Calculated properties

PBE0-D3(BJ)//ωB97X-D3(BJ) gives the gas-phase ion-pair formation e⁻ + Sb(NMe2)2 → Sb(NMe2)⁺ + NMe2⁻ + e⁻ (remark: not checked against measurements) a thermochemical threshold at 0 K of 8.44 eV.
HSE06-D3(BJ)//r2SCAN+rVV10 gives dimethylbis(methylcyclopentadienyl)hafnium adsorbed on a full inhibitor layer of bis(dimethylamino)dimethylsilane (bound by SiMe2(NMe2)2 + H* → SiC4H12N* + C2H7N; 1.7 per nm²), less one molecule per cell, on amorphous HfO2 with 6.7 OH/nm² (1.19 nm² surface unit cell) (remark: not checked against measurements; one patch of a glass that a learned potential made) a non-dissociative adsorption energy (negative if bound) of -1.61 eV.
LAK on r2SCAN geometries predicts that an O atom (bonded to 2 Ga and 1 Zn at 1.84 to 1.95 Å) in amorphous In-Ga-Zn oxide (In:Ga:Zn = 1:3:2) (defect-free, quenched sample 1) (remark: such values missed their lab check; a learned potential made the glass) has a ¹⁷O quadrupole coupling C_Q (eQV_zz/h) of -2.57 MHz.
r2SCAN+rVV10 predicts that an isolated slab with 3 metal-atom layers built from bulk ferroelectric Pca21 ZrO2 in the (111) orientation (polar axis: c, cell area: 46 Å², adsorbed H2O: 4 per face, H⁺ moved from positive to negative face: 1) (remark: not checked against measurements; some molecules are loosely bound and turn easily; sensitive to the arrangement of H) has a vacuum-level shift on going from the negatively to the positively polarised face of 0.59 eV and an ionisation energy change ΔIE from the bare film (bulk band-edge reference, two-face average) of -1.49 eV.
RPBE//rev-vdW-DF2 gives splitting of Ru(CO)4* into Ru(CO)3* and CO* on the (0001) face of ruthenium with preadsorbed hydrogen at 3.9 × 10¹⁴ cm⁻² (1.02 nm² surface supercell) (remark: a ligand is bound by another atom than usual; an adsorbed state may be short-lived; the search may have missed a lower arrangement of the layer; an earlier saddle may be higher; the top lies below the separated reactants or products) an activation energy (E_a) relative to the adsorbed reactant state of -0.13 eV.
ωB97M-V//PBE0-D3(BJ) gives the gas-phase reaction SnMe3(hfac) → SnMe3 + hfac (hfac: hexafluoroacetylacetonato) (remark: not checked against measurements) an enthalpy of bond dissociation at 298 K of 356.5 kJ/mol, a ΔG_r at 298 K and 1 bar of 299 kJ/mol, a ΔG_r at 500 K and 1 bar of 257 kJ/mol and a ΔG_r at 700 K and 1 bar of 216 kJ/mol.
HSE06 predicts that polar o-HfO2 with 3.12% of the cations replaced by Be and 1.56% of the O sites left vacant as compensation (cell and ions relaxed to zero stress, single Hf31BeO63 SQS cell, single-domain state, 1 along the long axis, 3 along P measured from the fluorite phase) (remark: not checked against measurements) has an elastic stiffness coefficient c44 (Voigt notation) of 93 GPa, an elastic stiffness coefficient c55 (Voigt notation) of 78 GPa and an elastic stiffness coefficient c66 (Voigt notation) of 123 GPa.
RPBE + transition-state theory with r2SCAN vibrations gives pentamolybdenum trisilicide (No. 140) (at stoichiometry) (remark: the same calculation in r2SCAN missed its lab check on diffusion in compounds; a lower path may exist) an activation energy for net-transport (non-tracer) diffusion of Mo in the basal plane at 300 °C of 5.16 eV, a log10 of the mass-transport (not tracer) diffusion coefficient of Mo in cm²/s at 100 °C in the basal plane of -69.1, a log10 of the mass-transport (not tracer) diffusion coefficient of Mo in cm²/s at 300 °C in the basal plane of -44.9 and a log10 of the mass-transport (not tracer) diffusion coefficient of Mo in cm²/s at 400 °C in the basal plane of -38.1.